First-principles data

BaTeS3 in Pna21 by r2SCAN+rVV10 -> bulk modulus 30 GPa
cesium gold thorium selenide Cs2Au2ThSe4 in C2/m by r2SCAN+rVV10 -> mean Bader basin volume (Cs) 37.1 Å³, mean Bader basin volume (Au) 24.8 Å³, mean Bader basin volume (Th) 21.3 Å³, mean Bader basin volume (Se) 32.2 Å³
sodium silver bromide Na3Ag2Br5 in I4/mmm by r2SCAN+rVV10 -> mean Bader basin volume (Na) 9.2 Å³, mean Bader basin volume (Ag) 20.4 Å³, mean Bader basin volume (Br) 35.5 Å³
intermetallic Pd5Bi in Cmme by r²SCAN -> states at the Fermi level 0.56 per eV per atom
yttrium zirconium oxide Y4Zr3O12 in P-1 by GW (G0W0@r2SCAN) -> calculated band gap 6.39 eV
NaBa3Si23 in Pm-3n by r²SCAN -> mean Bader charge (Na) 0.82 e, mean Bader charge (Ba) 1.28 e, mean Bader charge (Si) -0.20 e
holmium manganese phosphide Ho2Mn12P7 in P-6 by r²SCAN -> nearest neighbours (Mn–P) 2.30 Å, nearest neighbours (Ho–P) 2.86 Å
K2SrCdBiSb in Pmc21 by r2SCAN+rVV10 -> energy above hull 5 meV/atom, cohesive energy 2.47 eV/atom, density 4.96 g/cm³, formation energy with spin-orbit coupling -0.724 eV/atom
Sr2Au4Ga3Sb in P-4m2 by r²SCAN -> electrons per atom (filled shells, Sb 5s) 1.7, band centre from the Fermi level (filled shells, Sb 5s) -9.66 eV, electrons per atom (filled shells, Sb 5p) 3.7, band centre from the Fermi level (filled shells, Sb 5p) -3.56 eV
lanthanum bismuth telluride La4Bi2Te in I-42d by r2SCAN+rVV10 -> field gradient Vzz (La) -4.57 ×10²¹ V/m², field gradient's asymmetry (La) 0.82, quadrupole coupling size (La) 22.8 MHz, highest NQR line (La) 4.53 MHz, field gradient Vzz (Bi) 11.7 ×10²¹ V/m², field gradient's asymmetry (Bi) 0.11
Li8N2Te in I41md by r2SCAN+SOC -> valence split off energy 0.16 eV, valence spin splitting 4 meV, valence spin splitting coefficient α 0.12 eV Å, conduction spin splitting 0.00 meV
yttrium magnesium nitride Y3MgN in Pm-3m by r²SCAN -> bulk modulus 76 GPa